Simulation summary

With DFT-LDA, we obtain for luzonite-type InGa3P4 (remark: doubtful: it includes the strain energy of another functional's geometry) an excess enthalpy over a mechanical mixture of F-43m InP and F-43m GaP of 21.87 meV per atom.